At the r²SCAN+U level, CrLiO8W2 (space group No. 15) shows a quadrupole coupling size (Cr) of 4.16 MHz, a highest NQR line (Cr) of 2.10 MHz, a field gradient Vzz (W) of 23.7 ×10²¹ V/m² and a field gradient's asymmetry (W) of 0.22.

According to DFT (r2SCAN), Sc3HfIr2 (space group Pmc21) has a states at Fermi level with spin-orbit coupling of 0.89 per eV per atom and a cohesive energy with spin-orbit coupling of 5.95 eV/atom.

At the hybrid DFT (HSE06) level, CH6N2 (space group P21/c) shows a calculated least direct gap of 5.87 eV and a calculated band gap with spin-orbit coupling of 5.40 eV.

According to r²SCAN+U, CsK4O12Pu3 (space group No. 12) has a net moment of 0.15 μB per atom.